First-principles data

Q: What does DFT (r2SCAN) give for N5 Ti8 [P-4m2, No. 115] (remark: −2.98 eV on another face)?
A: The chlorine adsorption energy calculated with the r²SCAN functional is -2.70 eV.

Task: estimate the DFT-PBEsol result for A15 Mo3Sn [Pm-3n, No. 223].
Answer: calculated E_gap 0.0 eV